DFT results

* Ca2GaMoO6 (space group P21/c): r2SCAN+U Mo local moment 0.53 Bohr magnetons
* PdCs2ICl3 (space group Amm2, no. 38): r2SCAN+rVV10 shifted to the HSE06 gap refractive index na at 589 nm 1.67, RI at 589 nm (along b) 1.88, refractive index for 589 nm light polarised parallel to the c-axis 1.98
* SnZr3N2 (space group P63/mmc, no. 194): DFT (r2SCAN) mean net atomic charge of Zr from Bader analysis 1.62 e, mean net atomic charge of Sn from Bader analysis -0.96 e, mean net atomic charge of N from Bader analysis -1.94 e
* Ti2AuC (space group Cmcm): DFT (r2SCAN) ρλ product along the least favorable axis 26.9 ×10⁻¹⁶ Ω m²
* Zr2OS3 (space group C2/m): hybrid DFT (HSE06) calculated smallest direct band-gap energy Eg,dir 2.14 eV, calculated band gap in the presence of spin-orbit coupling 1.95 eV
* CsMo2O11P2 (space group P21/c, no. 14): r2SCAN+U calculated smallest direct band-gap energy Eg,dir 2.12 eV
* NpPrLi2O2Se2 (space group P4mm, no. 99): DFT (r2SCAN) electron effective mass m* 0.49 m_0
* TaMnGaC (space group P-3m1): DFT (r2SCAN) formation enthalpy -0.35 eV atom⁻¹